DFT results

At the r2SCAN meta-GGA level, Ga2Ni4Sc (space group Fmmm) shows a Ga 4p PDOS per atom integrated over occupied states of 2.5 and a centre of gravity of the occupied Ga 4p states with respect to the Fermi energy of -3.85 eV.
According to r2SCAN meta-GGA, CoMnMo (space group Imma) has a Mo 4d PDOS per atom integrated over occupied states of 5.3, a centre of gravity of the occupied Mo 4d states with respect to the Fermi energy of -2.49 eV, a Mn 3d PDOS per atom integrated over occupied states of 5.7, a centre of gravity of the occupied Mn 3d states with respect to the Fermi energy of -3.02 eV, a Co 3d PDOS per atom integrated over occupied states of 7.8 and a centre of gravity of the occupied Co 3d states with respect to the Fermi energy of -2.27 eV.
At the r2SCAN meta-GGA level, Ga5HfMn (space group P4/mmm) shows a Hf 5d PDOS per atom integrated over occupied states of 3.3, a centre of gravity of the occupied Hf 5d states with respect to the Fermi energy of -3.01 eV, a Mn 3d PDOS per atom integrated over occupied states of 5.9, a centre of gravity of the occupied Mn 3d states with respect to the Fermi energy of -2.16 eV, a Ga 4s PDOS per atom integrated over occupied states of 1.1 and a centre of gravity of the occupied Ga 4s states with respect to the Fermi energy of -6.80 eV.
At the r2SCAN+rVV10 level, Bi2TeSeI2 (space group Pm) shows a Bi 6s PDOS per atom integrated over occupied states of 2.0, a barycentre of the filled part of the Bi 6s band referenced to the valence band edge Ev of -10.20 eV, a Bi 6p PDOS per atom integrated over occupied states of 2.4, a Te 5s PDOS per atom integrated over occupied states of 1.9, a barycentre of the filled part of the Te 5s band referenced to the valence band edge Ev of -10.09 eV and a Te 5p PDOS per atom integrated over occupied states of 4.3.
At the r2SCAN meta-GGA level, Cs2O13P4Ti (space group P-1) shows an O 2p PDOS per atom integrated over occupied states of 5.0 and a barycentre of the filled part of the O 2p band referenced to the valence band edge Ev of -2.80 eV.
At the r2SCAN meta-GGA level, BBe2F2KO3 (space group R-3c) shows a F 2p PDOS per atom integrated over occupied states of 5.7 and a barycentre of the filled part of the F 2p band referenced to the valence band edge Ev of -1.74 eV.
According to r2SCAN meta-GGA, As2Ca5OS (space group Cmc21) has a S 3p PDOS per atom integrated over occupied states of 5.4 and a barycentre of the filled part of the S 3p band referenced to the valence band edge Ev of -3.30 eV.
At the r2SCAN meta-GGA level, Al8Hf3Y (space group R3m) shows an Y 4d PDOS per atom integrated over occupied states of 2.4, a centre of gravity of the occupied Y 4d states with respect to the Fermi energy of -2.25 eV, a Hf 5d PDOS per atom integrated over occupied states of 3.1, a centre of gravity of the occupied Hf 5d states with respect to the Fermi energy of -2.02 eV, an Al 3p PDOS per atom integrated over occupied states of 2.3 and a centre of gravity of the occupied Al 3p states with respect to the Fermi energy of -3.90 eV.
At the r2SCAN meta-GGA level, H14NaO24P8Sc3 (space group P-1) shows a Sc 3d PDOS per atom integrated over occupied states of 1.1, a barycentre of the filled part of the Sc 3d band referenced to the valence band edge Ev of -3.16 eV, a H 1s PDOS per atom integrated over occupied states of 0.8, a barycentre of the filled part of the H 1s band referenced to the valence band edge Ev of -4.36 eV, a P 3p PDOS per atom integrated over occupied states of 1.5 and a barycentre of the filled part of the P 3p band referenced to the valence band edge Ev of -5.12 eV.
According to r2SCAN meta-GGA, Cr2CoIr5 (space group Amm2) has a Cr 3d PDOS per atom integrated over occupied states of 5.0, a centre of gravity of the occupied Cr 3d states with respect to the Fermi energy of -2.55 eV, a Co 3d PDOS per atom integrated over occupied states of 7.6, a centre of gravity of the occupied Co 3d states with respect to the Fermi energy of -2.91 eV, an Ir 5d PDOS per atom integrated over occupied states of 7.9 and a centre of gravity of the occupied Ir 5d states with respect to the Fermi energy of -3.91 eV.
According to r2SCAN meta-GGA, Nb2Zn2Al (space group Cmmm) has a Nb 4d PDOS per atom integrated over occupied states of 4.6, a centre of gravity of the occupied Nb 4d states with respect to the Fermi energy of -2.05 eV, a Zn 3d PDOS per atom integrated over occupied states of 9.9, a centre of gravity of the occupied Zn 3d states with respect to the Fermi energy of -7.51 eV, an Al 3p PDOS per atom integrated over occupied states of 2.5 and a centre of gravity of the occupied Al 3p states with respect to the Fermi energy of -3.24 eV.
According to r2SCAN+rVV10, AgCs2MnSe4 (space group Fddd) has a Cs 5p PDOS per atom integrated over occupied states of 6.0, a centre of gravity of the occupied Cs 5p states with respect to the Fermi energy of -8.44 eV, an Ag 4d PDOS per atom integrated over occupied states of 9.7, a centre of gravity of the occupied Ag 4d states with respect to the Fermi energy of -4.18 eV, a Mn 3d PDOS per atom integrated over occupied states of 5.5 and a centre of gravity of the occupied Mn 3d states with respect to the Fermi energy of -3.03 eV.
According to r2SCAN+rVV10, ClPtTe (space group P42/mmc) has a Pt 5d PDOS per atom integrated over occupied states of 8.7, a centre of gravity of the occupied Pt 5d states with respect to the Fermi energy of -4.09 eV, a Te 5s PDOS per atom integrated over occupied states of 1.9, a centre of gravity of the occupied Te 5s states with respect to the Fermi energy of -12.39 eV, a Te 5p PDOS per atom integrated over occupied states of 3.9 and a centre of gravity of the occupied Te 5p states with respect to the Fermi energy of -4.42 eV.
According to r2SCAN meta-GGA, Zr4MnIr3 (space group I4/mmm) has a Zr 4d PDOS per atom integrated over occupied states of 3.0, a centre of gravity of the occupied Zr 4d states with respect to the Fermi energy of -2.95 eV, a Mn 3d PDOS per atom integrated over occupied states of 5.7, a centre of gravity of the occupied Mn 3d states with respect to the Fermi energy of -2.66 eV, an Ir 5d PDOS per atom integrated over occupied states of 8.0 and a centre of gravity of the occupied Ir 5d states with respect to the Fermi energy of -3.43 eV.
According to r2SCAN+rVV10, As3TeY4 (space group P63/mmc) has an Y 4d PDOS per atom integrated over occupied states of 2.0, an As 4s PDOS per atom integrated over occupied states of 1.5, a centre of gravity of the occupied As 4s states with respect to the Fermi energy of -11.15 eV, an As 4p PDOS per atom integrated over occupied states of 4.0, a centre of gravity of the occupied As 4p states with respect to the Fermi energy of -3.08 eV and a Te 5s PDOS per atom integrated over occupied states of 1.7.
According to r2SCAN+U, AsMnO4 (space group Pnma) has an O 2p PDOS per atom integrated over occupied states of 5.0 and a barycentre of the filled part of the O 2p band referenced to the valence band edge Ev of -3.15 eV.
According to r2SCAN meta-GGA, RhIr2Ga8 (space group C2/m) has a Rh 4d PDOS per atom integrated over occupied states of 8.4, a centre of gravity of the occupied Rh 4d states with respect to the Fermi energy of -2.94 eV, an Ir 5d PDOS per atom integrated over occupied states of 8.0, a centre of gravity of the occupied Ir 5d states with respect to the Fermi energy of -3.37 eV, a Ga 4s PDOS per atom integrated over occupied states of 1.1 and a centre of gravity of the occupied Ga 4s states with respect to the Fermi energy of -6.69 eV.
At the r2SCAN meta-GGA level, Ti5NbAl6 (space group Immm) shows a Ti 3d PDOS per atom integrated over occupied states of 3.0, a centre of gravity of the occupied Ti 3d states with respect to the Fermi energy of -1.41 eV, a Nb 4d PDOS per atom integrated over occupied states of 4.5, a centre of gravity of the occupied Nb 4d states with respect to the Fermi energy of -2.01 eV, an Al 3p PDOS per atom integrated over occupied states of 2.4 and a centre of gravity of the occupied Al 3p states with respect to the Fermi energy of -3.05 eV.
At the r2SCAN meta-GGA level, GaPt2Y (space group P63/mmc) shows a Ga 4p PDOS per atom integrated over occupied states of 2.2 and a centre of gravity of the occupied Ga 4p states with respect to the Fermi energy of -3.71 eV.
According to r2SCAN meta-GGA, K3O8ReTe (space group R3m) has a K 3p PDOS per atom integrated over occupied states of 6.0, a barycentre of the filled part of the K 3p band referenced to the valence band edge Ev of -11.04 eV, a Re 5d PDOS per atom integrated over occupied states of 3.9, a barycentre of the filled part of the Re 5d band referenced to the valence band edge Ev of -5.11 eV, a Te 5s PDOS per atom integrated over occupied states of 0.7 and a barycentre of the filled part of the Te 5s band referenced to the valence band edge Ev of -7.47 eV.
At the r2SCAN+rVV10 level, C18H24FeN14O6 (space group R-3) shows a Fe 3d PDOS per atom integrated over occupied states of 6.6, a barycentre of the filled part of the Fe 3d band referenced to the valence band edge Ev of -0.58 eV, a C 2p PDOS per atom integrated over occupied states of 2.7, a barycentre of the filled part of the C 2p band referenced to the valence band edge Ev of -6.46 eV, an O 2p PDOS per atom integrated over occupied states of 4.4 and a barycentre of the filled part of the O 2p band referenced to the valence band edge Ev of -5.12 eV.
According to r2SCAN+U, Ba4CuO12Re2 (space group C2/m) has a Ba 5p PDOS per atom integrated over occupied states of 5.9, a barycentre of the filled part of the Ba 5p band referenced to the valence band edge Ev of -10.54 eV, a Cu 3d PDOS per atom integrated over occupied states of 9.2, a barycentre of the filled part of the Cu 3d band referenced to the valence band edge Ev of -3.32 eV, a Re 5d PDOS per atom integrated over occupied states of 3.8 and a barycentre of the filled part of the Re 5d band referenced to the valence band edge Ev of -4.93 eV.
According to r2SCAN meta-GGA, Al2CaPd4Zn (space group R-3m) has a Pd 4d PDOS per atom integrated over occupied states of 9.5, a centre of gravity of the occupied Pd 4d states with respect to the Fermi energy of -3.47 eV, a Zn 3d PDOS per atom integrated over occupied states of 10, a centre of gravity of the occupied Zn 3d states with respect to the Fermi energy of -7.63 eV, an Al 3p PDOS per atom integrated over occupied states of 2.4 and a centre of gravity of the occupied Al 3p states with respect to the Fermi energy of -3.21 eV.
According to r2SCAN meta-GGA, AsBe2H2Li (space group P21/m) has an As 4s PDOS per atom integrated over occupied states of 1.4, a barycentre of the filled part of the As 4s band referenced to the valence band edge Ev of -9.60 eV, an As 4p PDOS per atom integrated over occupied states of 3.9, a barycentre of the filled part of the As 4p band referenced to the valence band edge Ev of -1.60 eV, a H 1s PDOS per atom integrated over occupied states of 1.0 and a barycentre of the filled part of the H 1s band referenced to the valence band edge Ev of -5.03 eV.